First-principles data

CsCl-type CoSi; r²SCAN; calculated band gap 0.00 eV
trigonal Ca$_{6}$Pt$_{2}$Au (P$\bar{3}$1m, no. 162); PBEsol+SOC; average DOS within approximately ±0.2 eV of the Fermi level 0.561 states/eV per atom
PdCo2PtIn2 (P3m1); HLE17 (remark: doubtful: the cells may differ in a second way, such as a distortion that only some of them made, so their differences needn't come from the stated change); magnetization M 0.59 μB/atom
trigonal WTi$_{2}$O$_{6}$ (P$\bar{3}$1m, no. 162); r²SCAN; a-axis length 4.988 Å; unit-cell parameter c 4.400 Å; calculated density 6.579 g cm⁻³; average distance from each atom to its closest neighbor 1.987 Å
orthorhombic Rh$_{3}$Co$_{2}$ (Cmmm, no. 65); PBEsol+SOC; magnetization M 0.86 μB/atom
trigonal CsScZnF$_{6}$ (P312, no. 149); SevenNet-0 (machine-learned potential) (remark: without LO-TO splitting); highest-frequency Γ mode without LO–TO splitting 465 cm-1
tetragonal PtNi$_{6}$Au (P4/mmm, no. 123); SevenNet-0 (machine-learned potential); cell volume per atom 12.4 Å³ per atom
stannite Cu$_{2}$CdGeSe$_{4}$ (I$\bar{4}$2m, no. 121), uniaxially strained by -1.2% along [110]; r²SCAN; mean transverse normal strain 0.398 %